Formula & Symmetry & measured & Functional & Remark & Result \\
\hline
K3ReH6 & Fm-3m, #225 & - & r2SCAN+rVV10 & - & total magnetic moment per atom 0.00 Bohr magnetons per atom \\
LuBi(BO3)2 & Pc, #7 & - & PBEsol & - & mass density 6.97 g cm⁻³ \\
lead diiodide (PbI2) & Fm-3m, #225 & PbI2 (CdI2 type, P-3m1): formation enthalpy -41.85 kcal/mol (298 K) & r2SCAN+rVV10 & - & ΔH_f -0.62 eV/atom \\
FeOsCl8 & Immm, #71 & - & HSE06 & - & total magnetic moment per atom 0.00 Bohr magnetons per atom \\
Cu3Ti3S8 & R-3m, #166 & - & PBEsol & - & mass density 4.11 g cm⁻³; DOS at the Fermi level 0.43 per eV per atom \\
NdCoGe & P4/nmm, #129 & - & r2SCAN & 4f moments left out & total magnetic moment per atom 0.00 Bohr magnetons per atom \\
Li2Mn2(SO4)3 & Cm, #8 & - & r2SCAN+U & - & mass density 2.89 g cm⁻³; energy relative to the most stable decomposition products 19 meV/atom \\
Pd2CuAuBe & P4/nmm & - & r2SCAN & - & ΔH_f -0.32 eV/atom \\
hexagonal Laves phase TaCr2 & - & - & r2SCAN & - & bulk modulus K 260 GPa \\
Rb2PdH2 & I4/mmm, #139 & - & derived from G₀W₀@HSE06 & - & G₀W₀ quasiparticle gap opening relative to HSE06 0.75 eV \\
CuMnF5 & C2/c, #15 & - & r2SCAN & - & mass density 4.01 g cm⁻³; energy relative to the most stable decomposition products 32 meV/atom; cohesion energy 4.02 eV/atom; DOS at the Fermi level 0.15 per eV per atom \\
LaOsIrB2 & Fdd2 & - & r2SCAN & - & elastic shear modulus 66 GPa; E-modulus 178 GPa \\
BaLaCoPdO6 & R-3 & - & r2SCAN+U & the magnetic order is undecided & FM stabilisation energy against the most favourable competing order 0.0 meV per magnetic atom \\
BaRh2PbBi & I4mm, #107 & - & r2SCAN & - & mass density 9.61 g cm⁻³; cohesion energy 4.05 eV/atom; DOS at the Fermi level 0.61 per eV per atom \\
Mn2Fe2GeP & P-6 & - & r2SCAN & - & ΔH_f -0.34 eV/atom \\
ZnAlSbTe & Pmn2_1, #31 & - & HSE06 with spin-orbit coupling & - & HSE06+SOC band gap 1.98 eV; spin-orbit split-off energy Δ_SO (HSE06) 0.776 eV; HSE06 spin-splitting energy ΔE at the VBM 0.000 meV; VBM Rashba splitting coefficient calculated with HSE06 0.05 eV Å; HSE06 spin splitting at the conduction band minimum 1 meV; valley splitting at the valence band maximum (HSE06) 0.000 meV \\
CsCrO2 & R-3m, #166 & - & r2SCAN+U & - & average volume per atom 14.6 Å3/atom \\
Cs2LiBiBr6 & Fm-3m, #225 & - & HSEsol & - & calculated band gap 3.64 eV \\
CaY2S4 & I-42d, #122 & - & HSE06 & - & calculated minimum direct band gap 3.12 eV \\
BaH3BO4 & P63 & - & r2SCAN+rVV10 & - & total magnetic moment per atom 0.00 Bohr magnetons per atom \\
CrNi3 & I4/mmm & - & r2SCAN & - & maximum on-site magnetic moment 2.35 μ_B; absolute DOS spin polarization at E_F 0.0 % \\
ZnCoSe2 & R3m, #160 & - & r2SCAN+rVV10 & - & mass density 5.40 g cm⁻³; energy relative to the most stable decomposition products 28 meV/atom; cohesion energy 3.56 eV/atom \\
V4CN3 & Pm-3m, #221 & - & r2SCAN & - & average volume per atom 8.9 Å3/atom \\
Na10Ba2O7 & Cm, #8 & - & PBEsol & - & total magnetic moment per atom 0.00 Bohr magnetons per atom \\